{"formula": "Al", "sg": "#225", "case": "vacancy-assisted La migration, on the Al sublattice, in a pair with one Al vacancy", "xc": "r2SCAN meta-GGA", "m_La at the TS [μ_B]": 0, "saddle-point relaxation volume [Å^3]": 24.7, "nearest lanthanum-aluminum distance at the transition state [Å]": 2.94}